Computed values

According to r2SCAN+rVV10//rev-vdW-DF2, the reaction CH3CH2I* → CH3CHI* + H* on Ru(0001) precovered with 9.8 CO per nm² (1.02 nm² cell) (remark: the same calculation in rev-vdW-DF2 missed its lab check on clean surfaces' barriers; the clean surface's value is doubtful; further bonds break past the saddle) has a change in apparent activation energy relative to the clean surface, both measured from the gas phase of 1.14 eV.